DFT results

orthorhombic AgTaO₃ / HSE06 hybrid DFT / calculated E_g: 3.36 eV